When an O atom (bonded to 3 In; to 4 In without the defect; 3.42 Å from the defect) at interstitial H (charge +1; as a hydroxyl; nearest metals In at 2.7 Å, In at 2.7 Å, In at 2.9 Å, Zn at 3.1 Å and In at 3.1 Å) in amorphous indium gallium zinc oxide with an atomic ratio of In:Ga:Zn = 10:1:1 is calculated with DFT-r2SCAN (remark: not checked against measurements; a learned potential made the glass; without the cell's charged background, about 0.2 eV higher per unit of positive charge; with the core hole its sign may differ), the initial-state contribution to the O 1s binding energy shift from the average over O atoms in the defect-free film is -0.60 eV and the O 1s BE shift (initial state only, same atom, defective minus pristine) is -0.41 eV.